First-principles data

Within DFT-PBEsol, diffusion of the interstitial H along the coincidence interface of tetragonal MoSi2(110) with N-terminated TiN(111) (matched at 4:9 surface cells, rotated by 0.1°, TiN strained by 0.9% and 0.6%) (remark: the same calculation in r2SCAN missed its lab check; an idealized interface) is found to have an Em along [-111] of 0.98 eV, an Ea for in-plane migration perpendicular to [-111] of 0.98 eV, a minimum migration barrier over directions, relative to the bulk value of 0.56 eV and a migration barrier in the easiest direction minus the bulk's, plus the segregation energy of -0.76 eV.
Al-vacancy-assisted migration of Al-site Zn in B3 aluminium arsenide (path: the lowest for long-range travel, charge -4) was studied in DFT-PBEsol (remark: the pair may not be bound; not checked against measurements), where its migration energy barrier equals 1.52 eV.
Within optB86b-vdW on r2SCAN geometries, Ta migration by the vacancy mechanism in HfC (Fm-3m) (on Hf's site, paired with a vacancy of Hf) (remark: not checked against measurements; activation energies built on it missed their lab check) is found to have a migration barrier in all three dimensions of 6.32 eV and a highest saddle-point energy for solute jumps, relative to the most stable solute–vacancy pair of 6.32 eV.
Re diffusing interstitially in cobalt disilicide (Fm-3m) was studied in PBEsol on r2SCAN geometries (remark: not checked against measurements), where its migration barrier in all three dimensions equals 2.99 eV and its solution energy at the highest saddle point, relative to bulk Re equals 3.42 eV.
Within RPBE on r2SCAN geometries, vacancy-mediated migration of Ti in wolfram (Pm-3n) (on W's site, paired with a vacancy of W) (remark: not checked against measurements) is found to have an Em along [100] of 2.85 eV, an upper bound on the 3D migration barrier of 3.13 eV, a highest saddle-point energy for solute jumps, relative to the most stable solute–vacancy pair of 0.73 eV and an impurity–vacancy binding energy (positive if attractive) of -0.03 eV.
Within PBEsol on r2SCAN geometries, vacancy-mediated migration of La in Al3 Ru2 (I4/mmm) (on Al's site, paired with a vacancy of Al) (remark: not checked against measurements; activation energies built on it missed their lab check) is found to have a migration energy in the (001) plane of 2.42 eV, an upper bound on the 3D migration barrier of 4.48 eV and a highest saddle-point energy for solute jumps, relative to the most stable solute–vacancy pair of 2.42 eV.
Within DFT-r2SCAN, La migration by the vacancy mechanism in Mo2C (Pbcn) (on Mo's site, paired with a vacancy of Mo, axes a < c < b) (remark: not checked against measurements; activation energies built on it missed their lab check) is found to have an Em along [20-1] of 4.83 eV, an upper bound on the 3D migration barrier of 4.95 eV and a highest saddle-point energy for solute jumps, relative to the most stable solute–vacancy pair of 3.90 eV.
Within RPBE on r2SCAN geometries, vacancy-mediated migration of Au in titanium disilicide (Cmcm) (on Si's site, paired with a vacancy of Si, axes a < c < b) (remark: not checked against measurements; activation energies built on it missed their lab check) is found to have a migration energy in the (010) plane of 0.93 eV, an upper bound on the 3D migration barrier of 2.19 eV and a highest saddle-point energy for solute jumps, relative to the most stable solute–vacancy pair of 0.93 eV.
Mo migration by the vacancy mechanism in Ni3Si (Pm-3m) (on Ni's site, paired with a vacancy of Ni) was studied in DFT-r2SCAN (remark: not checked against measurements; an upper bound; activation energies built on it missed their lab check), where its migration barrier in all three dimensions equals 1.14 eV and its highest saddle-point energy for solute jumps, relative to the most stable solute–vacancy pair equals 0.70 eV.
Within DFT-r2SCAN, diffusion of the interstitial O along the coincidence interface of RuAl(110) with Si-terminated 3C-SiC(111) (matched at 13:20 surface cells, rotated by 16.1°, SiC strained by 0.8% and -1.3%) (remark: this method missed its lab check; an idealized interface) is found to have an Em along [001] of 2.53 eV, an Em along [1-10] of 2.53 eV, a minimum migration barrier over directions, relative to the bulk value of 0.93 eV and a migration barrier in the easiest direction minus the bulk's, plus the segregation energy of -1.69 eV.